DFT results

monoclinic Rb$_{2}$KTlBr$_{4}$ (P2/m) / HLE16 / ⟨ε$_{∞}$⟩ 2.323 / polarization-averaged long-wavelength refractive index 1.524
rhombohedral RbRhO$_{2}$ (R$\bar{3}$m) / DFT-PBEsol / cell volume per atom 13.2 Å^3/atom
rhombohedral ScAlN$_{2}$ (R$\bar{3}$m), uniaxial strain ∥ [11$\bar{2}$0]: -0.8% / DFT-r2SCAN / unit cell dimension c 14.79 Å / D$_{calc}$ 4.232 g cm⁻³ / mean NN distance 2.105 Å / shortest Al nearest-neighbour distance 2.074 Å / distance from aluminum to the furthest atom in its first coordination sphere 2.098 Å / average transverse strain 0.174 %
Ta3In (P4/mmm) / PET-OMat-S (machine-learned potential) / lowest optical phonon frequency at Γ (imaginary shown as negative) 111.7 cm^-1